crystal	symmetry	case	method	result
Ag$_{2}$CuAlS$_{4}$	I$\bar{4}$	-	PET-MAD-S 1.6 (machine-learned potential)	elastic tensor component C$_{44}$ 13.46 GPa; ν$_{H}$ 0.432
CdBe3Se2Te2	R3m	-	MACE-MPA-0 (machine-learned potential)	elastic tensor component C$_{44}$ 23.44 GPa; ν$_{H}$ 0.296; isotropic aggregate V$_{P}$ 4.477 km/s; polycrystalline transverse sound velocity 2.408 km/s; Debye temperature Θ$_{D}$ from the average sound velocity 280.8 K
Mo$_{3}$NbC$_{2}$N$_{2}$	R$\bar{3}$m	-	PET-MAD-S 1.6 (machine-learned potential)	elastic tensor component C$_{44}$ 32.37 GPa; ν$_{H}$ 0.413; isotropic aggregate V$_{P}$ 6.159 km/s; polycrystalline transverse sound velocity 2.365 km/s; Debye temperature Θ$_{D}$ from the average sound velocity 363.5 K
La$_{2}$CoPtGa$_{4}$Al$_{8}$	I4/mmm	-	PET-OMat-S (machine-learned potential)	elastic tensor component C$_{44}$ 55.45 GPa; ν$_{H}$ 0.254; isotropic aggregate V$_{P}$ 5.140 km/s; polycrystalline transverse sound velocity 2.953 km/s; Debye temperature Θ$_{D}$ from the average sound velocity 367.1 K
Ta$_{3}$Mn$_{5}$Co$_{3}$Zn	P3m1	-	SevenNet-l3i5 (machine-learned potential)	elastic tensor component C$_{44}$ 54.18 GPa; ν$_{H}$ 0.370; isotropic aggregate V$_{P}$ 5.227 km/s; polycrystalline transverse sound velocity 2.375 km/s; Debye temperature Θ$_{D}$ from the average sound velocity 340.8 K
Hf$_{4}$Fe$_{3}$Zn	P4/mmm	-	DFT-PBEsol	elastic tensor component C$_{44}$ 65.18 GPa; ν$_{H}$ 0.313; isotropic aggregate V$_{P}$ 4.531 km/s; polycrystalline transverse sound velocity 2.366 km/s; Debye temperature Θ$_{D}$ from the average sound velocity 316.1 K
Sr$_{4}$Zr$_{3}$O$_{10}$	I4/mmm	-	rigid-ion Morse (force field)	elastic tensor component C$_{44}$ 53.28 GPa; ν$_{H}$ 0.272; isotropic aggregate V$_{P}$ 7.060 km/s; polycrystalline transverse sound velocity 3.954 km/s; Debye temperature Θ$_{D}$ from the average sound velocity 531.5 K
CsKTeSe	P3m1	-	PET-OMat-S (machine-learned potential)	elastic tensor component C$_{44}$ 6.61 GPa; ν$_{H}$ 0.284; isotropic aggregate V$_{P}$ 2.374 km/s; polycrystalline transverse sound velocity 1.304 km/s; Debye temperature Θ$_{D}$ from the average sound velocity 120.8 K
MnCrP$_{2}$	P6$_{3}$/mmc	-	PET-OMat-S (machine-learned potential)	elastic tensor component C$_{44}$ 174.3 GPa; ν$_{H}$ 0.256; isotropic aggregate V$_{P}$ 6.944 km/s; polycrystalline transverse sound velocity 3.978 km/s; Debye temperature Θ$_{D}$ from the average sound velocity 569.1 K
Mn$_{2}$SeTe	P3m1	lattice fixed to that of Cd$_{2}$SeTe	DFT (r2SCAN)	elastic tensor component C$_{44}$ 13.52 GPa; largest atomic spin magnetic moment 4.677 μB; ν$_{H}$ 0.289; isotropic aggregate V$_{P}$ 3.522 km/s; polycrystalline transverse sound velocity 1.918 km/s; Debye temperature Θ$_{D}$ from the average sound velocity 200.7 K
CoPt$_{2}$Cu	P4/mmm	-	EAM (force field)	elastic tensor component C$_{44}$ 89.62 GPa; ν$_{H}$ 0.372; isotropic aggregate V$_{P}$ 4.210 km/s; polycrystalline transverse sound velocity 1.898 km/s; Debye temperature Θ$_{D}$ from the average sound velocity 272.1 K
CdHg4S5	I-4	-	DFT (r2SCAN)	elastic tensor component C$_{44}$ 23.17 GPa; ν$_{H}$ 0.382; isotropic aggregate V$_{P}$ 3.395 km/s; polycrystalline transverse sound velocity 1.484 km/s; Debye temperature Θ$_{D}$ from the average sound velocity 168.4 K